{"formula": "Cd2Zn3S4Se", "sg": "R3m", "case": "(11-20) surface, 6.0 Å film", "xc": "PBE", "⟨dNN⟩ [Å]": 2.377, "film thickness (nucleus to nucleus) [Å]": 4.550, "shortest interatomic distance [Å]": 2.264}
{"formula": "ordered W₀.₃₇₅Mo₀.₆₂₅", "sg": "No. 47", "case": "V_Mo⁰ (site 2 of 4), 32-atom cell, W-rich", "xc": "PBEsol", "remark": "doubtful: it includes the strain energy of another functional's geometry", "formation enthalpy [eV]": 3.70}
{"formula": "Mo₃Te₂Se₄", "case": "sheet", "xc": "PW91", "valence band maximum below the vacuum level [eV]": 5.12}
{"formula": "Li3Mg2", "case": "(110) film, about 9 Å thick, with Sc for the outermost Li", "xc": "PBE", "⟨dNN⟩ [Å]": 2.953, "thickness between the outermost atoms [Å]": 8.223, "substituent–host NN distance in the slab [Å]": 3.050}
{"formula": "TiNiSn", "sg": "No. 119", "case": "Nb_Ti, under +0.75% of biaxial strain in the (001) plane, 12.5% Nb", "xc": "mBJ", "calculated largest energy gap near the Fermi level [eV]": 0.403, "calculated ε(lowest unoccupied) − ε(highest occupied) [eV]": 0.000}
{"formula": "AgBiS", "sg": "No. 62", "case": "(010) face, 4.4 Å film", "xc": "HSE06", "calculated minimum direct band gap [eV]": 0.989}
{"formula": "ZrSnSe4", "sg": "P2/m", "case": "sheet, 2 layers", "xc": "LDA (VWN)", "DOS within ~0.2 eV of EF [states/eV per atom]": 0.240}
{"formula": "tr6-CaSi₂", "case": "(11-20) face, 7.8 Å film", "xc": "PBE+D3", "E_vac − EF [eV]": 3.77}
{"formula": "In₂BP₂As", "sg": "No. 119", "case": "(100) face, 5.7 Å film", "xc": "r2SCAN", "E_vac − EF [eV]": 4.83}
{"formula": "W₂MoS₃Se₃", "sg": "No. 8", "case": "sheet, 1 layer", "xc": "PBE+D3(BJ)", "remark": "doubtful", "electron affinity (EA) [eV]": 3.84}
{"formula": "Na₄SeSO₈", "sg": "No. 22", "case": "N_O (4-fold site), 1 in 16", "xc": "r2SCAN+D3(BJ)-ATM", "calculated largest energy gap near the Fermi level [eV]": 2.489, "calculated ε(lowest unoccupied) − ε(highest occupied) [eV]": 1.658}
{"formula": "Mo₂N", "sg": "No. 166", "case": "(11-20) face, 4.4 Å film", "measured": "Mo2N (phase not stated): work function 5.33 eV", "xc": "PBE", "E_vac − EF [eV]": 3.96}
{"formula": "Mg₃TeO₆", "sg": "No. 148", "xc": "MACE-MPA-0 (machine-learned potential)", "volume per atom [Å3/atom]": 11.4}
{"formula": "InCu₃O₂", "sg": "No. 166", "case": "(0001) face, 6.5 Å film", "xc": "PBE", "electron affinity (EA) [eV]": 3.77}
{"formula": "SnZnSe₂", "sg": "No. 160", "case": "sheet, 1 layer", "xc": "PBE+D3(BJ)", "mh* (harmonic average over directions) [m_0]": 0.233}
{"formula": "Ba2ScTaO6", "sg": "P4/mmm", "case": "neutral Cu interstitial, 30-atom cell", "xc": "PBE", "largest atomic shift in the host crystal [Å]": 0.485}
{"formula": "beta-FeB", "sg": "Pnma", "case": "(001) surface, 5.9 Å film", "xc": "MACE-MPA-0 (machine-learned potential)", "E_surf [J m⁻²]": 2.80}
{"formula": "Ta₂Si", "sg": "No. 140", "measured": "a = 6.157, c = 5.039 Å (Al2Cu type, tetragonal)", "xc": "r2SCAN", "cell length a [Å]": 6.172, "c [Å]": 5.054}
{"formula": "Sn2Si6Ge5C3", "sg": "C2", "xc": "PBE", "E_f [eV per atom]": 0.46}
{"formula": "SnSi3C2Ge2", "sg": "P3m1", "xc": "r2SCAN", "cell length a [Å]": 3.607, "c [Å]": 12.04}
{"formula": "Cd₅ZnSe₆", "sg": "No. 146", "case": "V_Se⁰ (site 1 of 4), 24-atom cell, from the pure elements", "xc": "PET-OMat-S (machine-learned potential)", "formation enthalpy [eV]": 2.67}
{"formula": "SnPt₂Se₆", "sg": "No. 164", "case": "Se_Sn⁰, 36-atom cell", "xc": "r2SCAN+rVV10", "DOS within ~0.4 eV of EF [states/eV per atom]": 0.158}
{"formula": "pyrite-type SiP₂", "sg": "No. 205", "case": "(001) face, 11.4 Å film", "xc": "PBE", "E_vac − EF [eV]": 4.98}
{"formula": "PbMgSSe", "sg": "No. 160", "case": "(11-20) face, 6.0 Å film", "xc": "optB88-vdW", "valence band maximum below the vacuum level [eV]": 4.74}